formula	symmetry	system	theory	remark	mh* (harmonic average over directions) [m0]
cubic Sr2GaSbO6	Fm-3m, no. 225	-	PBE	doubtful	0.983
CrAlO2Cl2	Pmm2	+3% uniaxial strain along [010], other dimensions held	SCAN	doubtful	1.381